NbK2SbO6 (Fm-3m) | GW (G0W0 from r2SCAN) | theoretical E_g (direct): 4.355 eV
MoNbN (P4/nmm), under biaxial strain of -2% in the (001) plane | MACE-MPA-0 (machine-learned potential) | min. optical phonon freq. at Γ (imag. as negative): 99.19 cm⁻¹